Relaxed structures from a DFT study of interstitial C near the interface of SiO2 on the polar faces of 4H-SiC (model 3)

They can include metastable forms and reference structures, such as a clean host or a free molecule. Learned potentials proposed many of the starting structures, and made any amorphous part.

A periodic cell (C92H8O62Si119, charge -2), relaxed in r2SCAN:
281
Lattice="11.0972 0 0 -0.4268 11.089 0 -0.2774 0.1456 26.3739" pbc="T T T"
C 4.123 4.495 0.598
C 3.28 7.48 0.565
C 0.041 0.049 0.724
C 8.036 0.787 0.655
C 5.03 1.521 0.68
C 1.963 2.181 0.734
C 10.133 3.008 0.707
C 7.132 3.76 0.664
C 1.16 5.217 0.725
C 6.316 6.705 0.742
C 5.513 9.64 0.656
C 9.301 5.963 0.77
C 0.337 8.168 0.771
C 8.515 8.982 0.807
C 2.419 10.406 0.815
Si 3.721 2.748 1.225
Si 9.776 1.26 1.258
Si 6.738 2.019 1.302
Si 0.729 3.495 1.321
Si 8.852 4.238 1.306
Si 5.851 4.979 1.299
Si 2.868 5.738 1.255
Si 8.034 7.199 1.327
Si 5.016 7.937 1.284
Si 4.195 10.879 1.268
Si -0.099 6.449 1.352
Si 2.036 8.652 1.357
Si 10.237 9.442 1.393
Si 7.175 10.183 1.357
Si 1.629 0.538 1.6
C 3.732 2.753 3.147
C 9.738 1.269 3.179
C 6.735 2.014 3.185
C 0.756 3.492 3.21
C 8.862 4.229 3.196
C 5.866 4.974 3.181
C 2.892 5.724 3.163
C -0.089 6.452 3.231
C 8.026 7.208 3.209
C 5.019 7.934 3.18
C 2.05 8.657 3.24
C 7.173 10.155 3.224
C 4.177 10.88 3.179
C 10.187 9.419 3.264
C 1.623 0.535 3.387
Si 6.309 0.29 3.834
Si 8.447 2.502 3.825
Si 5.447 3.248 3.81
Si 2.469 3.992 3.817
Si 10.574 4.728 3.844
Si 7.585 5.467 3.826
Si 4.594 6.208 3.822
Si 6.735 8.423 3.839
Si 3.752 9.161 3.846
Si 3.354 1.039 3.872
Si 0.322 1.784 3.891
Si 1.618 6.936 3.858
Si 9.735 7.688 3.866
Si 0.779 9.877 3.928
Si 8.889 10.643 3.861
C 6.316 0.282 5.726
C 8.451 2.5 5.719
C 5.457 3.245 5.707
C 2.478 3.988 5.717
C 10.585 4.726 5.736
C 7.591 5.466 5.718
C 4.601 6.205 5.716
C 1.624 6.937 5.747
C 6.737 8.416 5.729
C 3.756 9.161 5.739
C 8.884 10.637 5.747
C 3.347 1.033 5.753
C 0.335 1.776 5.766
C 9.733 7.68 5.75
C 0.776 9.888 5.797
Si 6.74 2.011 6.346
Si 5.882 4.973 6.347
Si 1.629 0.542 6.392
Si 9.729 1.274 6.376
Si 3.757 2.76 6.364
Si 0.774 3.5 6.375
Si 8.876 4.232 6.35
Si 2.903 5.709 6.368
Si -0.084 6.45 6.381
Si 8.023 7.189 6.367
Si 5.031 7.925 6.366
Si 2.056 8.657 6.399
Si 10.156 9.4 6.4
Si 7.173 10.137 6.367
Si 4.188 10.882 6.377
C 9.737 1.269 8.246
C 6.741 2.007 8.223
C 3.756 2.759 8.242
C 8.886 4.237 8.225
C 5.883 4.973 8.23
C 8.033 7.189 8.248
C 7.176 10.13 8.248
C 1.629 0.542 8.273
C 0.781 3.502 8.256
C 2.902 5.712 8.254
C -0.078 6.458 8.267
C 5.032 7.922 8.251
C 2.055 8.659 8.28
C 10.161 9.402 8.279
C 4.184 10.879 8.254
Si 7.177 3.738 8.844
Si 8.029 0.771 8.867
Si 5.028 1.523 8.877
Si 2.059 2.27 8.909
Si 10.164 2.999 8.871
Si 4.173 4.476 8.887
Si 1.199 5.227 8.908
Si 9.313 5.961 8.894
Si 6.328 6.701 8.874
Si 3.329 7.426 8.919
Si 0.348 8.18 8.934
Si 8.462 8.905 8.923
Si 5.468 9.646 8.889
Si 2.477 10.388 8.906
Si -0.508 11.127 8.912
C 8.032 0.765 10.731
C 10.171 2.997 10.736
C 7.183 3.74 10.704
C 6.338 6.704 10.748
C 5.023 1.521 10.758
C 2.067 2.276 10.809
C 4.167 4.478 10.774
C 1.199 5.232 10.799
C 9.328 5.964 10.782
C 3.327 7.421 10.823
C 0.359 8.187 10.838
C 8.477 8.899 10.831
C 5.471 9.639 10.768
C 2.478 10.388 10.789
C -0.504 11.129 10.792
Si 6.753 2.011 11.322
Si 5.897 4.971 11.317
Si 1.627 0.542 11.421
Si 9.72 1.282 11.398
Si 0.757 3.505 11.405
Si 8.894 4.22 11.36
Si 5.051 7.911 11.402
Si 7.183 10.142 11.412
Si 4.19 10.875 11.39
Si 3.782 2.766 11.469
Si 2.893 5.691 11.472
Si -0.071 6.463 11.46
Si 8.04 7.156 11.461
Si 2.067 8.679 11.477
Si 10.184 9.427 11.501
C 6.736 1.99 13.127
C 5.872 4.98 13.123
C 8.91 4.214 13.184
C 1.642 0.573 13.297
C 9.69 1.288 13.255
C 0.736 3.519 13.278
C 5.054 7.881 13.277
C 7.165 10.125 13.288
C 4.192 10.861 13.26
C 3.806 2.774 13.436
C 2.884 5.671 13.428
C -0.052 6.476 13.371
C 8.037 7.12 13.387
C 2.095 8.696 13.403
C 10.201 9.446 13.432
Si 6.323 0.325 13.775
Si 0.268 1.782 13.786
Si 3.379 1.015 13.904
Si 5.67 3.3 13.921
Si 10.523 4.745 13.878
Si 7.542 5.245 13.93
Si 4.654 6.134 13.863
Si 6.764 8.38 13.886
Si 8.318 2.563 14.005
Si 2.406 3.905 14.031
Si 1.653 6.979 14.017
Si 9.737 7.694 14.005
Si 3.852 9.145 13.953
Si 0.833 9.978 14.036
Si 8.841 10.69 13.994
C 7.102 3.776 15.153
O 6.235 0.48 15.393
O 0.136 1.857 15.404
O 3.418 0.872 15.535
O 10.253 4.851 15.519
O 4.831 5.943 15.486
H 9.742 7.675 15.489
O 6.667 8.336 15.521
O 4.142 9.091 15.601
O 2.065 3.642 15.674
O 1.738 7.158 15.666
O 1.092 10.201 15.677
C 8.577 10.769 15.881
H 7.136 3.738 16.234
Si 7.308 0.096 16.541
Si 1.022 2.63 16.491
Si 5.468 8.773 16.527
Si 2.402 0.161 16.572
O 9.486 10.652 16.736
Si 10.522 4.864 17.101
Si 4.689 6.04 17.077
Si 1.84 6.748 17.222
O 1.705 1.436 17.329
O 6.057 10.012 17.381
O 7.463 1.385 17.516
O 0.01 3.407 17.496
O 3.153 5.871 17.506
O 5.182 7.522 17.526
O 0.579 5.861 17.56
O 5.467 4.851 17.843
O 2.726 10.546 17.817
O 9.316 5.457 18.027
O 1.801 7.87 18.396
Si 7.412 1.731 19.051
O 6.963 3.27 19.287
Si 5.629 4.18 19.299
Si 9.614 6.245 19.436
O 10.488 7.63 19.447
Si 2.561 10.542 19.42
O 4.377 3.24 19.728
Si 0.89 8.227 19.697
O 6.358 0.737 19.8
O 8.855 1.556 19.779
O 1.134 9.839 19.831
O 3.794 9.616 19.947
O 8.153 6.625 20.011
O 3.061 0.935 20.097
O 10.412 5.155 20.362
O 5.821 5.37 20.378
O 5.952 8.012 20.517
Si 3.782 2.194 20.824
Si 6.743 6.63 20.788
Si 4.758 8.964 21.059
O 1.363 7.637 21.152
Si 6.18 0.643 21.411
Si 8.982 1.663 21.378
O 4.948 1.613 21.801
O 2.792 3.011 21.801
O 9.372 3.161 21.803
Si 10.3 4.474 21.818
O 5.46 10.203 21.856
O 10.084 0.648 21.976
O 7.554 1.227 22.044
O 3.844 8.046 22.02
O 2.728 5.665 22.089
Si 2.461 7.255 22.276
O 7.066 6.461 22.373
O 0.612 4.145 22.517
Si 2.218 4.242 22.662
O 9.562 5.545 22.75
O 8.753 9.629 23.245
Si 8.201 6.021 23.422
Si 9.5 11.059 23.426
O 2.026 7.593 23.841
O -0.122 11.039 24.084
O 2.663 4.199 24.234
O 8.671 7.279 24.304
Si 8.068 8.745 24.416
O 9.032 0.823 24.455
O 7.687 4.948 24.483
O 6.461 8.629 24.506
O 5.24 4.075 24.605
O 7.171 2.441 24.651
O 4.087 6.389 24.734
O 3.971 9.103 24.658
O 5.957 11.114 24.656
Si 3.181 7.721 25.033
Si 3.901 4.812 25.111
Si 7.597 0.995 25.184
Si 6.731 3.871 25.193
Si 5.389 9.677 25.18
Si 0.825 0.39 25.545
O 1.368 1.963 25.683
O 8.551 9.442 25.781
O 1.748 10.543 25.76
H 4.759 1.652 25.956
H 9.891 3.177 25.983
H 0.832 5.355 26
H 6.059 6.844 26.021
H 0.059 8.326 26.047
H 9.061 6.123 26.055

A periodic cell (C92H8O62Si119, charge -1, net moment 1 μB), relaxed in r2SCAN:
281
Lattice="11.0972 0 0 -0.4268 11.089 0 -0.2774 0.1456 26.3739" pbc="T T T"
C 4.124 4.506 0.605
C 3.273 7.492 0.583
C 0.038 0.057 0.737
C 8.033 0.795 0.661
C 5.028 1.53 0.686
C 1.958 2.188 0.739
C 10.128 3.016 0.716
C 7.131 3.769 0.668
C 1.154 5.225 0.733
C 6.312 6.714 0.75
C 5.511 9.652 0.668
C 9.296 5.971 0.779
C 0.332 8.177 0.779
C 8.51 8.988 0.806
C 2.414 10.414 0.831
Si 3.715 2.757 1.225
Si 9.772 1.267 1.266
Si 6.736 2.031 1.3
Si 0.725 3.502 1.324
Si 8.847 4.246 1.309
Si 5.849 4.987 1.3
Si 2.864 5.746 1.26
Si 8.029 7.208 1.331
Si 5.012 7.946 1.292
Si 4.188 10.888 1.272
Si -0.106 6.459 1.356
Si 2.027 8.662 1.366
Si 10.228 9.449 1.395
Si 7.175 10.189 1.359
Si 1.624 0.548 1.609
C 9.727 1.276 3.189
C 6.724 2.021 3.187
C 3.72 2.761 3.153
C 0.744 3.498 3.216
C 8.852 4.236 3.202
C 5.857 4.981 3.186
C 2.881 5.731 3.169
C -0.1 6.459 3.238
C 8.015 7.217 3.216
C 5.008 7.942 3.187
C 2.036 8.666 3.25
C 7.164 10.164 3.229
C 4.166 10.888 3.186
C 10.174 9.426 3.271
C 1.611 0.543 3.398
Si 6.298 0.297 3.84
Si 8.436 2.508 3.829
Si 5.434 3.255 3.812
Si 2.455 4 3.82
Si 7.575 5.474 3.829
Si 4.581 6.215 3.824
Si 6.722 8.432 3.839
Si 3.341 1.047 3.877
Si 0.308 1.792 3.898
Si 10.562 4.735 3.851
Si 1.607 6.944 3.863
Si 9.723 7.696 3.87
Si 3.74 9.168 3.852
Si 0.764 9.886 3.937
Si 8.877 10.652 3.865
C 6.296 0.29 5.73
C 8.433 2.507 5.726
C 5.438 3.251 5.71
C 2.458 3.994 5.721
C 10.568 4.734 5.743
C 7.575 5.471 5.722
C 4.583 6.212 5.718
C 6.719 8.424 5.73
C 3.736 9.169 5.744
C 3.325 1.04 5.761
C 0.316 1.783 5.776
C 1.607 6.947 5.752
C 9.716 7.691 5.758
C 0.756 9.898 5.806
C 8.865 10.644 5.754
Si 6.72 2.016 6.348
Si 5.863 4.979 6.343
Si 1.606 0.548 6.403
Si 9.709 1.28 6.382
Si 3.737 2.767 6.365
Si 0.753 3.508 6.381
Si 8.86 4.238 6.354
Si 2.883 5.715 6.368
Si -0.1 6.459 6.383
Si 8.004 7.195 6.362
Si 5.011 7.933 6.364
Si 2.037 8.666 6.404
Si 10.139 9.411 6.409
Si 7.152 10.145 6.367
Si 4.167 10.889 6.379
C 6.716 2.009 8.227
C 3.728 2.762 8.242
C 8.867 4.238 8.232
C 5.859 4.976 8.223
C 8.008 7.193 8.24
C 5.007 7.927 8.245
C 7.149 10.135 8.25
C 1.598 0.546 8.291
C 9.711 1.272 8.254
C 0.755 3.504 8.266
C 2.877 5.714 8.252
C -0.097 6.465 8.267
C 2.029 8.668 8.286
C 10.137 9.412 8.293
C 4.156 10.884 8.256
Si 7.15 3.743 8.835
Si 10.983 0.049 8.937
Si 8.005 0.774 8.869
Si 4.998 1.526 8.873
Si 2.034 2.273 8.922
Si 10.141 2.993 8.879
Si 4.147 4.479 8.881
Si 1.173 5.229 8.91
Si 9.294 5.97 8.88
Si 6.3 6.703 8.863
Si 3.303 7.43 8.911
Si 0.322 8.186 8.941
Si 8.433 8.906 8.915
Si 5.437 9.65 8.885
Si 2.45 10.395 8.918
C 8.001 0.76 10.742
C 7.152 3.741 10.694
C 6.305 6.703 10.736
C 4.987 1.523 10.753
C 2.035 2.277 10.824
C 10.141 2.98 10.756
C 4.139 4.476 10.764
C 1.167 5.229 10.803
C 9.309 5.971 10.761
C 3.294 7.422 10.804
C 0.323 8.196 10.848
C 8.436 8.892 10.815
C 5.431 9.642 10.766
C 2.443 10.397 10.805
C 10.547 11.141 10.843
Si 6.714 2.008 11.292
Si 8.871 4.234 11.313
Si 5.863 4.973 11.303
Si 0.732 3.504 11.421
Si 8.01 7.147 11.432
Si 5.009 7.908 11.389
Si 7.144 10.125 11.393
Si 4.155 10.881 11.401
Si 1.597 0.548 11.462
Si 9.668 1.282 11.452
Si 3.751 2.768 11.468
Si 2.867 5.695 11.456
Si -0.092 6.469 11.466
Si 2.038 8.681 11.481
Si 10.129 9.417 11.51
C 6.707 1.985 13.101
C 8.893 4.243 13.131
C 5.846 4.976 13.116
C 1.597 0.583 13.338
C 0.701 3.513 13.298
C 8.007 7.096 13.349
C 5.01 7.876 13.261
C 7.126 10.101 13.265
C 4.172 10.878 13.283
C 9.619 1.294 13.393
C 3.781 2.777 13.434
C 2.863 5.673 13.388
C -0.069 6.478 13.384
C 2.066 8.704 13.378
C 10.114 9.431 13.429
Si 6.307 0.319 13.78
Si 6.723 8.339 13.842
Si 3.337 1.019 13.936
Si 0.254 1.789 13.9
Si 8.275 2.645 13.872
Si 5.632 3.292 13.887
Si 10.502 4.755 13.888
Si 7.523 5.258 13.875
Si 4.617 6.131 13.852
Si 2.391 3.935 14.016
Si 1.663 6.997 14.006
Si 9.696 7.674 14.008
Si 3.817 9.155 13.966
Si 8.776 10.638 14.007
Si 0.762 9.967 14.086
C 7.147 3.727 15.108
O 6.432 0.533 15.398
O 0.168 1.941 15.518
O 10.154 4.822 15.512
O 4.818 5.906 15.465
H 9.653 7.633 15.483
O 6.682 8.219 15.468
O 3.417 0.925 15.557
O 1.932 7.19 15.619
O 4.215 9.137 15.594
O 8.438 10.649 15.638
O 2.087 3.749 15.655
C 0.867 10.13 15.952
H 7.151 3.727 16.194
Si 5.523 8.713 16.491
Si 7.093 11.064 16.457
Si 1.097 2.766 16.558
Si 2.444 0.296 16.712
O 0.32 9.252 16.719
Si 10.508 4.978 17.081
Si 4.644 6.011 17.061
Si 1.869 6.844 17.199
O 6.284 9.91 17.285
O 1.864 1.672 17.44
O 0.493 6.094 17.378
O 7.884 1.163 17.475
O 0.094 3.583 17.535
O 3.112 5.839 17.483
O 5.164 7.496 17.496
O 5.458 4.828 17.79
O 2.897 10.737 17.915
O 9.321 5.52 18.055
O 1.958 7.825 18.491
Si 7.593 1.651 18.961
O 7.035 3.167 18.995
Si 5.731 4.103 19.202
O 10.561 7.686 19.439
Si 9.669 6.321 19.45
Si 2.64 10.594 19.491
O 6.531 0.682 19.729
O 4.493 3.187 19.7
Si 0.964 8.271 19.695
O 8.999 1.598 19.771
O 1.208 9.879 19.824
O 8.23 6.734 20.049
O 3.868 9.65 19.996
O 3.079 0.959 20.224
O 6.033 5.246 20.305
O 10.461 5.219 20.367
O 5.916 7.9 20.529
Si 3.89 2.207 20.849
Si 6.807 6.578 20.781
Si 4.815 8.949 21.088
O 1.39 7.701 21.182
Si 6.31 0.61 21.345
Si 9.082 1.697 21.373
O 5.087 1.579 21.75
O 2.977 3.084 21.844
O 9.439 3.201 21.793
Si 10.375 4.511 21.811
O 5.622 10.17 21.815
O 10.16 0.675 22.001
O 7.651 1.237 22.004
O 2.783 5.728 22.106
O 3.865 8.121 22.092
Si 2.481 7.312 22.3
O 7.109 6.383 22.369
O 0.702 4.143 22.454
Si 2.297 4.289 22.656
O 9.649 5.553 22.792
O 8.738 9.654 23.247
Si 8.258 6.003 23.427
Si 9.509 11.07 23.434
O 2.022 7.617 23.868
O -0.122 11.014 24.11
O 2.681 4.241 24.247
O 8.673 7.29 24.296
Si 8.062 8.752 24.41
O 9.045 0.844 24.464
O 7.759 4.929 24.501
O 6.455 8.626 24.517
O 5.27 4.134 24.606
O 7.149 2.441 24.656
O 3.963 9.132 24.689
O 5.972 11.114 24.662
O 4.099 6.427 24.764
Si 3.176 7.747 25.05
Si 3.92 4.846 25.118
Si 7.604 1.003 25.183
Si 6.753 3.886 25.19
Si 5.393 9.686 25.187
Si 0.824 0.393 25.556
O 1.365 1.968 25.692
O 8.546 9.445 25.781
O 1.747 10.549 25.78
H 4.757 1.658 25.961
H 9.884 3.183 25.991
H 0.827 5.364 26.008
H 6.053 6.856 26.029
H 9.054 6.131 26.064
H 0.056 8.334 26.055

A periodic cell (C92H8O62Si119, charge -1, net moment 1 μB), relaxed in r2SCAN:
281
Lattice="11.0972 0 0 -0.4268 11.089 0 -0.2774 0.1456 26.3739" pbc="T T T"
C 4.124 4.494 0.599
C 3.279 7.48 0.569
C 0.042 0.049 0.728
C 8.035 0.787 0.658
C 5.032 1.522 0.684
C 1.963 2.18 0.736
C 10.133 3.008 0.71
C 7.132 3.761 0.663
C 1.159 5.217 0.728
C 6.317 6.705 0.742
C 5.512 9.643 0.659
C 9.302 5.962 0.772
C 0.337 8.168 0.773
C 8.515 8.98 0.805
C 2.418 10.405 0.82
Si 3.72 2.748 1.224
Si 9.777 1.259 1.26
Si 6.74 2.023 1.299
Si 0.731 3.494 1.32
Si 8.851 4.238 1.304
Si 5.851 4.979 1.294
Si 2.869 5.737 1.255
Si 8.034 7.199 1.326
Si 5.017 7.937 1.284
Si 4.193 10.88 1.267
Si -0.101 6.451 1.351
Si 2.034 8.652 1.356
Si 10.235 9.442 1.391
Si 7.178 10.181 1.355
Si 1.63 0.539 1.601
C 9.738 1.27 3.182
C 6.734 2.015 3.185
C 3.73 2.754 3.15
C 0.755 3.492 3.211
C 8.861 4.23 3.197
C 5.866 4.975 3.181
C 2.892 5.725 3.164
C -0.09 6.453 3.233
C 8.024 7.21 3.211
C 5.018 7.935 3.18
C 2.048 8.659 3.242
C 7.173 10.157 3.224
C 4.177 10.881 3.181
C 10.185 9.419 3.266
C 1.623 0.536 3.39
Si 6.309 0.291 3.837
Si 8.448 2.503 3.824
Si 5.445 3.25 3.81
Si 2.467 3.994 3.816
Si 10.573 4.729 3.846
Si 7.585 5.469 3.825
Si 4.592 6.209 3.821
Si 6.732 8.425 3.836
Si 3.752 9.161 3.848
Si 3.353 1.04 3.872
Si 0.32 1.786 3.892
Si 1.618 6.937 3.859
Si 9.734 7.688 3.866
Si 0.777 9.879 3.931
Si 8.888 10.646 3.86
C 6.314 0.286 5.728
C 8.449 2.504 5.72
C 5.455 3.248 5.707
C 2.475 3.991 5.717
C 10.583 4.729 5.737
C 7.589 5.468 5.719
C 4.599 6.208 5.716
C 1.622 6.941 5.749
C 6.734 8.419 5.728
C 3.753 9.164 5.741
C 8.881 10.639 5.748
C 3.343 1.036 5.755
C 0.333 1.778 5.768
C 9.731 7.685 5.753
C 0.774 9.891 5.8
Si 6.737 2.014 6.345
Si 8.875 4.235 6.35
Si 5.879 4.976 6.345
Si 1.625 0.544 6.393
Si 9.726 1.276 6.375
Si 3.755 2.764 6.362
Si 0.771 3.504 6.375
Si 2.9 5.712 6.367
Si -0.085 6.453 6.381
Si 8.021 7.191 6.364
Si 5.028 7.927 6.365
Si 2.054 8.659 6.4
Si 10.155 9.404 6.402
Si 7.17 10.14 6.365
Si 4.186 10.885 6.377
C 9.733 1.271 8.245
C 6.738 2.009 8.223
C 3.752 2.761 8.24
C 8.884 4.239 8.226
C 5.88 4.975 8.228
C 8.029 7.192 8.245
C 7.174 10.13 8.248
C 1.625 0.544 8.277
C 0.779 3.503 8.257
C 2.9 5.713 8.254
C -0.079 6.46 8.266
C 5.029 7.923 8.25
C 2.053 8.662 8.282
C 10.159 9.405 8.284
C 4.181 10.881 8.254
Si 7.173 3.741 8.839
Si 8.025 0.772 8.863
Si 5.023 1.526 8.873
Si 2.057 2.272 8.911
Si 10.162 2.998 8.868
Si 4.17 4.478 8.886
Si 1.197 5.228 8.906
Si 9.311 5.966 8.888
Si 6.325 6.702 8.871
Si 3.326 7.428 8.918
Si 0.346 8.181 8.934
Si 8.459 8.906 8.922
Si 5.465 9.647 8.886
Si 2.474 10.39 8.907
Si -0.514 11.132 8.916
C 8.025 0.762 10.729
C 10.167 2.993 10.736
C 7.179 3.741 10.7
C 6.335 6.705 10.747
C 5.017 1.523 10.754
C 2.064 2.278 10.812
C 4.164 4.479 10.774
C 1.195 5.233 10.8
C 9.326 5.969 10.775
C 3.323 7.422 10.823
C 0.356 8.19 10.839
C 8.473 8.898 10.832
C 5.466 9.639 10.768
C 2.473 10.391 10.792
C -0.513 11.136 10.806
Si 6.747 2.009 11.306
Si 8.893 4.226 11.337
Si 5.893 4.973 11.314
Si 1.625 0.545 11.426
Si 9.705 1.284 11.405
Si 0.756 3.507 11.404
Si 5.046 7.911 11.401
Si 7.178 10.137 11.408
Si 4.186 10.876 11.389
Si 3.779 2.768 11.468
Si 2.891 5.692 11.472
Si -0.072 6.466 11.459
Si 8.037 7.156 11.458
Si 2.064 8.68 11.477
Si 10.179 9.427 11.503
C 6.736 1.986 13.114
C 5.873 4.98 13.124
C 8.914 4.226 13.16
C 1.635 0.578 13.302
C 9.67 1.294 13.28
C 0.732 3.518 13.279
C 5.051 7.879 13.276
C 7.161 10.12 13.283
C 4.193 10.864 13.261
C 3.808 2.775 13.438
C 2.884 5.671 13.429
C -0.052 6.476 13.371
C 8.035 7.118 13.39
C 2.094 8.7 13.401
C 10.201 9.444 13.432
Si 6.324 0.321 13.777
Si 0.264 1.786 13.804
Si 3.378 1.017 13.91
Si 8.313 2.595 13.94
Si 5.669 3.295 13.907
Si 10.525 4.748 13.88
Si 7.548 5.251 13.91
Si 4.652 6.133 13.867
Si 6.757 8.376 13.887
Si 2.405 3.907 14.034
Si 1.656 6.983 14.02
Si 9.739 7.691 14.01
Si 3.85 9.145 13.954
Si 0.833 9.979 14.043
Si 8.838 10.672 13.994
C 7.14 3.75 15.133
O 6.278 0.506 15.391
O 0.119 1.866 15.418
O 3.427 0.87 15.538
O 10.234 4.837 15.515
O 4.85 5.926 15.484
H 9.743 7.674 15.492
O 6.665 8.338 15.521
O 4.143 9.096 15.597
O 2.063 3.639 15.671
O 1.75 7.171 15.662
O 1.096 10.207 15.678
C 8.577 10.72 15.885
H 7.155 3.726 16.216
Si 1.022 2.635 16.501
Si 5.462 8.766 16.529
Si 2.411 0.161 16.579
Si 6.89 11.17 16.558
O 9.488 10.552 16.727
Si 10.514 4.868 17.101
Si 4.688 6.029 17.078
Si 1.843 6.752 17.219
O 1.707 1.437 17.327
O 6.047 10.009 17.381
O 7.499 1.371 17.52
O 0.013 3.417 17.501
O 0.57 5.874 17.531
O 3.149 5.858 17.488
O 5.174 7.515 17.521
O 5.469 4.843 17.839
O 2.732 10.545 17.82
O 9.312 5.46 18.026
O 1.811 7.862 18.401
Si 7.428 1.729 19.056
O 6.971 3.267 19.273
Si 5.635 4.173 19.299
Si 9.613 6.246 19.439
O 10.493 7.627 19.441
Si 2.565 10.54 19.426
O 4.383 3.233 19.724
Si 0.893 8.224 19.698
O 6.373 0.732 19.798
O 8.869 1.562 19.786
O 1.137 9.836 19.827
O 3.798 9.615 19.95
O 8.154 6.631 20.012
O 3.062 0.935 20.098
O 10.411 5.153 20.36
O 5.828 5.364 20.375
O 5.948 8.005 20.518
Si 3.788 2.192 20.825
Si 6.745 6.627 20.79
Si 4.76 8.962 21.064
O 1.363 7.635 21.154
Si 6.188 0.639 21.41
Si 8.989 1.668 21.386
O 4.956 1.608 21.797
O 2.803 3.011 21.803
O 9.369 3.167 21.812
Si 10.304 4.477 21.819
O 5.468 10.2 21.857
O 10.093 0.655 21.983
O 7.561 1.224 22.047
O 3.842 8.052 22.028
O 2.733 5.667 22.093
Si 2.461 7.255 22.278
O 7.069 6.458 22.375
O 0.617 4.143 22.512
Si 2.221 4.242 22.66
O 9.57 5.551 22.753
O 8.752 9.632 23.247
Si 8.208 6.022 23.421
Si 9.503 11.059 23.427
O 2.024 7.592 23.845
O -0.119 11.032 24.088
O 2.663 4.198 24.236
O 8.671 7.28 24.309
Si 8.069 8.745 24.415
O 9.039 0.822 24.464
O 7.694 4.95 24.487
O 6.462 8.629 24.513
O 5.243 4.075 24.607
O 7.175 2.442 24.653
O 4.088 6.39 24.742
O 3.97 9.103 24.667
O 5.958 11.116 24.661
Si 3.179 7.721 25.031
Si 3.902 4.811 25.107
Si 7.601 0.996 25.182
Si 6.735 3.873 25.188
Si 5.389 9.679 25.178
Si 0.827 0.389 25.544
O 1.371 1.962 25.687
O 8.554 9.441 25.782
O 1.75 10.542 25.767
H 4.761 1.652 25.959
H 9.89 3.176 25.985
H 0.831 5.357 26.003
H 6.058 6.846 26.021
H 0.059 8.325 26.049
H 9.06 6.123 26.057
